Computed values

| formula | symmetry | system | method | remark | result |
|---|---|---|---|---|---|
| (101)-oriented α-cristobalite SiO₂ with 2.4 O–TMS and 2.4 OH surface groups per 100 Å² | - | band of the umbrella of CH3 bonded to Si (3 modes per cell) at the reacting site before the step O-H* + HfCl4 → O-HfCl3* + HCl, computational cell 1.6 nm² in area | PBEsol | such values missed their lab check in r2SCAN+rVV10; one of several forms of this termination | intensity-weighted band centre (harmonic) 1211 1/cm |
| zinc-blende GaP | F-43m | Cr on Ga's site, charge -2, spin 5/2, about Td symmetry, nucleus: Ga with 4 P at 2.31 to 2.38 Å, 3.83 Å from the atom with the most spin, mean of 12 alike | r²SCAN on HSE06 geometries | - | local spin population from Voronoi analysis 0.029 electrons |
| diffusion of the pair of substitutional As and a vacancy on Si sites along the Σ3 (111)[1-10] symmetric tilt grain boundary in diamond-cubic Si | - | charge 0 | DD-PBE0 | not checked against measurements | migration barrier along [11̄0] 1.07 eV; migration barrier along [112̄] 1.07 eV; minimum migration barrier over directions, relative to the bulk value -0.04 eV; migration barrier in the easiest direction minus the bulk's, plus the segregation energy -0.16 eV |
| amorphous In-Ga-Zn-O (In:Ga:Zn = 1:4:1) | - | Ga atom (neighbours O at 1.84, 1.88, 1.94 and 1.94 Å; nearest metal Ga at 3.17 Å; 1.95 Å from the defect) at an O vacancy (charge +2; the missing O was bonded to 2 Ga and 2 Zn; nearest metals Ga at 2.0 Å, Zn at 2.4 Å, Ga at 2.8 Å, Zn at 2.9 Å and Zn at 3.3 Å) | HSE06 ΔSCF on r²SCAN geometries | not checked against measurements; a learned potential made the glass; without the cell's charged background, about 0.2 eV higher per unit of positive charge | ΔBE(Ga 2p) relative to the Ga mean in the defect-free film 0.86 eV |